Simulation summary

tetragonal CsO₂
functional: PBEsol
lowest Γ-point phonon frequency excluding acoustic modes (imaginary reported as negative): 127.8 cm^-1

monoclinic ZrTa₂NbN₄ (space group P2/m)
functional: MACE-MPA-0 (machine-learned potential)
lowest Γ-point phonon frequency excluding acoustic modes (imaginary reported as negative): -141.6 cm^-1

tetragonal HfZr₃O₈ (space group P-42m), +1% (001) biaxial strain
functional: PBEsol
lowest Γ-point phonon frequency excluding acoustic modes (imaginary reported as negative): 81.14 cm^-1
average electronic part of the relative permittivity: 5.498
directionally averaged long-wavelength refractive index: 2.345
birefringence (ne − no): -0.143

trigonal HfZrS₂Se₂ (space group P-3m1), +2% (0001) biaxial strain
functional: PBE+D3(BJ)
lowest Γ-point phonon frequency excluding acoustic modes (imaginary reported as negative): 26.23 cm^-1

rhombohedral GeBi₂Se₂Te₂ (space group R3m)
functional: PET-MAD-S 1.6 (machine-learned potential)
lowest Γ-point phonon frequency excluding acoustic modes (imaginary reported as negative): 31.75 cm^-1

cubic ZnF₂ (space group Fm-3m)
functional: PBE
lowest Γ-point phonon frequency excluding acoustic modes (imaginary reported as negative): 171.1 cm^-1
average electronic part of the relative permittivity: 2.801

CuPt-ordered GaAlAs₂ (space group R3m)
functional: LDA
lowest Γ-point phonon frequency excluding acoustic modes (imaginary reported as negative): 64.56 cm^-1

orthorhombic InBAlAs₃ (space group Imm2)
functional: PET-OMAD-S (machine-learned potential)
lowest Γ-point phonon frequency excluding acoustic modes (imaginary reported as negative): 54.72 cm^-1

tetragonal Sc₄AlN₅ (space group I4/mmm), at 7.5 GPa
functional: PBE
lowest Γ-point phonon frequency excluding acoustic modes (imaginary reported as negative): 84.37 cm^-1

orthorhombic SnGe₂SiO₈ (space group Cmmm)
functional: MACE-MPA-0+D3(BJ) (machine-learned potential)
lowest Γ-point phonon frequency excluding acoustic modes (imaginary reported as negative): 154.6 cm^-1

CuPt-ordered InGaAs₂ (space group R3m)
functional: PBE+D3(BJ)
lowest Γ-point phonon frequency excluding acoustic modes (imaginary reported as negative): 47.31 cm^-1

cubic GaP (space group Pa-3), at the lattice parameters of GaAs
functional: PBEsol
lowest Γ-point phonon frequency excluding acoustic modes (imaginary reported as negative): 79.35 cm^-1

rock-salt TiN (space group Fm-3m), +1.5% uniaxial strain along [111]
functional: PET-OMAD-S (machine-learned potential)
lowest Γ-point phonon frequency excluding acoustic modes (imaginary reported as negative): 523.6 cm^-1

Hf2Zr3NbN6 (space group P3m1)
functional: PET-OMAD-S (machine-learned potential)
lowest Γ-point phonon frequency excluding acoustic modes (imaginary reported as negative): 72.94 cm^-1

TaWMo2S8 (space group Pmm2)
functional: GFN1-xTB (tight binding)
lowest Γ-point phonon frequency excluding acoustic modes (imaginary reported as negative): 20.46 cm^-1

anatase TiO₂ (space group I4₁/amd), -2% [110] uniaxial strain
functional: GFN1-xTB (tight binding)
lowest Γ-point phonon frequency excluding acoustic modes (imaginary reported as negative): -106.0 cm^-1

YAl2N3 (space group P-3m1)
functional: PBE
lowest Γ-point phonon frequency excluding acoustic modes (imaginary reported as negative): 132.7 cm^-1

trigonal Ge₃Sn (space group P-3m1)
functional: PBE
lowest Γ-point phonon frequency excluding acoustic modes (imaginary reported as negative): 36.71 cm^-1

trigonal HfSiC₂ (space group P3m1)
functional: PBE
lowest Γ-point phonon frequency excluding acoustic modes (imaginary reported as negative): 33.15 cm^-1

h-MgO (space group P63/mmc), at 8 GPa
functional: r2SCAN
lowest Γ-point phonon frequency excluding acoustic modes (imaginary reported as negative): 309.8 cm^-1

trigonal Sc₂YN₃ (space group P-3m1)
functional: PET-MAD-S 1.6 (machine-learned potential)
lowest Γ-point phonon frequency excluding acoustic modes (imaginary reported as negative): 148.3 cm^-1

K3TaNb2O9 (space group P4/mmm)
functional: SevenNet-0 (machine-learned potential)
lowest Γ-point phonon frequency excluding acoustic modes (imaginary reported as negative): -192.2 cm^-1

tetragonal Pb₂HfTiO₆ (space group P4/mmm)
functional: MACE-MPA-0 (machine-learned potential)
lowest Γ-point phonon frequency excluding acoustic modes (imaginary reported as negative): -241.1 cm^-1

tetragonal B₂NAs (space group P-4m2), biaxially strained by +1% in the (110) plane, cell otherwise fixed
functional: MACE-MPA-0+D3(BJ) (machine-learned potential)
remark: doubtful: it relaxed to a cell whose proportions differ from the given one's by over 8%
lowest Γ-point phonon frequency excluding acoustic modes (imaginary reported as negative): 309.9 cm^-1